When Y2Pd2Si [C2/m] is calculated with HSE06, the calculated E_gap is 0.00 eV.

When RhPt2Ni5 [I4/mmm] is calculated with HISS, the calculated E_gap is 0.00 eV.

When Mo3 V4 [R-3m] is calculated with LDA, the calculated E_gap is 0.00 eV.

We ran HSE06 on the (010) surface of Ta5Co [Cmmm] (6.6 Å film) and found that its calculated E_gap is 0.00 eV.